- 4H-silicon carbide, pair made of carbon-site phosphorus and silicon-site magnesium, 4H polytype, charge 0, Cs but nearly C3v symmetry, atom: the defect's Mg, with 4 C and 1 P as neighbours: r2SCAN Einstein wavenumber ν̃_E in the stiffest direction with the remaining atoms held fixed 451 cm^-1, second-highest vibrational wavenumber from the single-atom partial Hessian (all other atoms frozen) 392 cm^-1, lowest principal Einstein frequency of the atom with the rest of the lattice held fixed 371 cm^-1
- HfO2 (Pca21), C on O's site next to N on O's site, charge -1, at a 4-fold site of O, C1 symmetry, atom: the defect's C, with 1 N, 4 Hf and 1 O as neighbours: r2SCAN Einstein wavenumber ν̃_E in the stiffest direction with the remaining atoms held fixed 725 cm^-1, second-highest vibrational wavenumber from the single-atom partial Hessian (all other atoms frozen) 661 cm^-1, lowest principal Einstein frequency of the atom with the rest of the lattice held fixed 514 cm^-1